Compound  Space group  System  Method  Remark  Result
O(2×2)/Ru(0001) (θ = 0.25 ML, hcp hollow)  -  reaction AlMe3 → AlMe2* + Me* (dissociative adsorption), 1.01 nm² cell  RPBE//r2SCAN+rVV10  r2SCAN+rVV10 missed its lab check on barriers; a barrierless path may exist; a higher saddle may lie on the way; the saddle covers only a later part of the step  activation barrier (from the start of the path) 0.01 eV; transition-state energy (relative to the separated reactants) 0.11 eV; reverse barrier 0.50 eV; overall barrier (largest rise from any state to a later one) 0.11 eV
the Σ5 (210)[001] symmetric tilt grain boundary in rock-salt ZrN  -  -  r2SCAN meta-GGA  -  radius of the largest interstitial hole, to the nearest nucleus 2.63 Å
(-111)-oriented monoclinic HfO2 after surface hydroxylation (2.3 × 10¹⁴ terminal and 2.3 × 10¹⁴ bridging OH groups/cm²)  -  surface Hf atom (bonded to 6 O, and to I of the adsorbate; 1.8 Å below the adsorbate-free surface's top heavy atom; one of 3 alike) beside reacted HfI4 (split into HfI3 (on Hf and O) and I (on Hf)), coverage 0.76 per nm²  r2SCAN ΔSCF on r2SCAN+rVV10 geometries  its lab check passed, but had no case like this; its calibration, in a metal, may not carry over; other products may be lower; less sure for a transition metal in a compound  core-level Hf 4f7/2 binding energy (from the vacuum level of the adsorbate-free surface, calibrated to one measured line) 21.40 eV
aqueous [CeF4(H2O)4]  -  dodecahedral, singlet  B3LYP-D4/C-PCM with 12 explicit outer waters  -  mean bond length from Ce to F 2.175 Å; mean bond length from Ce to water 2.564 Å; number of hydrogen bonds donated to the outer waters 7; number of hydrogen bonds accepted from the outer waters 7
defect-pyrochlore-type RbTaO3  -  stress-free  GGA-PBEsol  not checked against measurements; the defect-pyrochlore cell's phonons weren't tested  energy relative to the perovskite phase -44.9 meV per formula unit
H2 dissociation (H2* → 2 H*) on Mo(321) with 5.4 preadsorbed SiCl per nm²  -  1.11 nm² cell  r2SCAN+rVV10//rev-vdW-DF2  the same calculation in rev-vdW-DF2 missed its lab check on clean surfaces' barriers; an adsorbed state may be short-lived; the layer is metastable  reverse activation barrier from the separately adsorbed products 1.13 eV
Er-doped α-PbO2-type TiO2 (2 Er_Ti + 1 V_O per 12 f.u.)  -  lowest arrangement found, stress-free  DFT-LDA  the same calculation in r2SCAN+rVV10 missed its lab check; the rutile cell can't hold a distortion that may lower it; the α-PbO2-type cell is partly reconstructed; these methods wrongly put other TiO2 phases below rutile; the α-PbO2-type cell's phonons weren't tested  energy relative to the rutile phase -83.8 meV per formula unit
self-trapped holes (a peroxide at charge +2) in amorphous In-Zn oxide (In:Zn = 2:1)  -  Fermi level at the conduction band minimum, against the perfect film  r2SCAN meta-GGA  a learned potential made the glass; not checked against measurements, and a related check on crystals missed  standard deviation over sites at the top of the valence band of the formation energy (charge +2) 0.22 eV
Cu2O(100) slab with 5.6 bridge-bonded OH per nm² (native Cu oxide model)  -  reaction O-H* + MoOF4 → O-MoF4(OH)*, 1.43 nm² cell  r2SCAN+rVV10  this method missed its lab check on barriers  transition-state energy (relative to the separated reactants) -0.63 eV
gaseous WCl(OH)  -  name: chloro(hydroxo)tungsten  ωB97M-V without VV10//ωB97X-D3(BJ)  a ground state's spin is unsure  dipole moment 2.75 D
gaseous MoCl3I  -  -  PBE0-D3(BJ)//ωB97X-D3(BJ)  the singlet is spin-contaminated, so the true gap may be twice this  energy of the singlet relative to the triplet 34.6 kJ/mol
gaseous HfCl3(OAc)  -  name: (acetato)trichlorohafnium  ωB97M-V without VV10//ωB97X-D3(BJ)  -  dipole moment 4.67 D
2H-MoSe2  P6_3/mmc, no. 194  B interstitial defect  DD-RSH-CAM  -  distance from the B atom to its nearest neighbour, Mo (charge +1) 1.98 Å; distance from the B atom to its nearest neighbour, Mo (charge -1) 2.12 Å
Pca2₁ ZrO2 with 6.25% Zn on cation sites, compensated by vacancies on 3.12% of O sites  -  stress-free, one quasi-random Zr30Zn2O62 cell, uniform polarization reversal through the tetragonal structure  DFT-LDA  the same calculation in r2SCAN+rVV10 missed its lab check; real films switch at far lower fields  intrinsic coercive field from the path's steepest slope (forward) 6.4 MV/cm; intrinsic coercive field from the path's steepest slope (backward) 7.8 MV/cm
substitutional H on an O site (H_O) in low-density amorphous InGaZnO4 (5.24 g/cm³)  -  mean over sites  HSE06 hybrid DFT  a learned potential made the glass; not checked against measurements; leaves out levels buried in the valence band, so may be too shallow; some of its traps are shallow in r2SCAN, and may ionise in a larger cell  filled Kohn-Sham defect level relative to the conduction band minimum (charge -1) -1.00 eV
gaseous InH(NH2)2⁺  -  doublet, cation of: diamidohydridoindium  ωB97X-D3(BJ)  -  In-H distance (center to ligand) 1.655 Å; shortest In-N distance (center to ligand) 1.942 Å; longest In-N distance (center to ligand) 2.305 Å; smallest H-In-N angle 105 degrees; largest H-In-N angle 157 degrees; N-In-N angle 97 degrees
W_5 cluster on the clean α-Al2O3(0001) surface  -  lowest form found, unreacted with the surface  r2SCAN+rVV10  this method missed its lab check  binding energy per atom against isolated adatoms (positive if bound) 2.95 eV; energy to detach one atom as an isolated adatom 3.79 eV; energy per atom relative to the bulk metal 3.15 eV; binding energy per atom against free atoms (positive if bound) 5.20 eV; energy to split into adsorbed clusters of 3 and 2 atoms 4.91 eV
a free-standing (110) film of 10 cation layers cut from anatase (I41/amd) TiO2  -  bare  LDA on r2SCAN+rVV10 geometries  not checked against measurements; these methods wrongly put other TiO2 phases below rutile  energy relative to the bulk rutile (P42/mnm) phase 414.7 meV per cation; energy of the crystal that it was cut from relative to the bulk rutile (P42/mnm) phase -35.8 meV per cation
an interstitial O2 molecule in amorphous In-Ga-Zn oxide (In:Ga:Zn = 1:2:1)  -  Fermi level at the conduction band minimum, against O2 gas  DD-PBE0  a learned potential made the glass; not checked against measurements, and a related check on crystals missed; without dispersion  standard deviation over sites beside voids of the formation energy (charge 0) 0.36 eV; standard deviation over sites beside voids of the formation energy (charge -1) 0.38 eV; standard deviation over sites beside voids of the formation energy (charge -2) 0.42 eV
layered hexagonal (held flat) Al0.75Sc0.25N with Y on 12.5% of the cation sites  -  stress-free, one quasi-random Al30Sc12Y6N48 cell  r2SCAN+rVV10  -  mean Bader charge of Al 2.50 e; mean Bader charge of Y 1.95 e; mean Bader charge of Sc 1.88 e; mean Bader charge of N -2.28 e
4H-SiC  P6_3mc, no. 186  Si self-interstitial, 4H polytype, charge -1, spin 1/2, about C1 symmetry, nucleus: C with 4 Si at 1.87 to 1.92 Å, 2.66 Å from the atom with the most spin  r2SCAN on HSE06 geometries  this charge is never the stable one  net spin on the atom (in its Voronoi cell) 0.045 electrons
the aqueous cleavage of the Si-O bond of Si(OH)3-OB(OH)3⁻ (a cluster model of borosilicate glass) by F⁻  -  3 further explicit waters, etchant at 1 mol/L, associative path  r2SCAN-D4/SMD//B3LYP-D4  this method missed its lab check; continuum solvation is poor at so high a charge  Gibbs energy barrier at 25 °C (largest rise from the reactants or any minimum reached first) 69.1 kJ/mol; log10 of the Eyring rate per bond in s⁻¹ (25 °C, 1 mol/L of etchant) 0.7
TiSi  Pnma, no. 62  Ti randomly substituted for Si, 3.1 per 100 lattice sites, or 6% of the Si sites  GGA-PBEsol  -  typical distance from Si to the nearest Si 2.39 Å; typical distance from Si to the nearest Ti 2.54 Å; typical distance from Ti to the nearest Ti 3.08 Å
gas-phase reaction Si2Cl6 + H2O → SiCl3(OH) + SiHCl3  -  -  r2SCAN-D4//PBE0-D3(BJ)  not checked against measurements  reaction enthalpy at 298 K -108.3 kJ/mol